Simulation summary

## hexagonal Sc3Cu4Si2 in P-62m
PET-MAD-S 1.6 (machine-learned potential) results
B0: 106 GPa

## tetragonal YAgS2 in P-421m
LDA results
reciprocal of the direction-averaged inverse hole effective mass: 0.612 mₑ

## tetragonal ZrTi2CuN in P4/mmm
HSEsol+SOC results
atomic volume: 14.2 A^3/atom

## monoclinic MgLa2GeO6 in C2/m
r2SCAN results
CBM effective mass: 0.76 mₑ

## Cd2Zn6S5Se3 in P3m1
PBEsol results
reciprocal of the direction-averaged inverse hole effective mass: 0.377 mₑ
G_Hill: 25.52 GPa
E_VRH: 67.98 GPa
elastic stiffness constant C11: 102.6 GPa
elastic stiffness constant C12: 50.57 GPa

## rhombohedral HfGeS2 in R-3m
LDA results
formation energy from the elements: -1.05 eV per atom

## MgLiVO4 in Cmcm, at 10 GPa
PBEsol results
remark: without LO-TO splitting
maximum zone-center phonon frequency (no LO-TO splitting): 940 1/cm

## tetragonal Ti3Cu4 in I4/mmm, -2% (001) biaxial strain
PET-OMat-S (machine-learned potential) results
remark: without LO-TO splitting
maximum zone-center phonon frequency (no LO-TO splitting): 321 1/cm

## orthorhombic MoIn2SbO8 in Cmmm
SevenNet-0 (machine-learned potential) results
remark: not the ground state; without LO-TO splitting
maximum zone-center phonon frequency (no LO-TO splitting): 748 1/cm

## cubic Ba2HfPtO6 in Fm-3m
LDA results
remark: without LO-TO splitting
maximum zone-center phonon frequency (no LO-TO splitting): 817 1/cm

## rhombohedral MgLa2SiO6 in R-3
BEEF-vdW results
atomic volume: 11.4 A^3/atom

## rhombohedral CaIn2TiO6 in R3, under 3 GPa
r2SCAN results
lattice constant a: 5.424 Å
c-axis lattice parameter: 14.40 Å
density: 5.617 g/cm³
mean nearest-neighbour distance: 2.030 Å
shortest O–neighbor distance in the first coordination shell: 1.932 Å
longest O bond length in the first coordination shell: 2.220 Å